First-principles data

PBEsol run on CsPbBiCl₆ [No. 149] finished: CBM effective mass = 0.79 m0
PBEsol run on Al₂SnTe [No. 122] (remark: doubtful) finished: CBM effective mass = 0.17 m0
r2SCAN run on SnZn3S4 [P-43m] finished: CBM effective mass = 0.39 m0
LDA run on Sr₆HfO₈ [No. 225] finished: CBM effective mass = 0.41 m0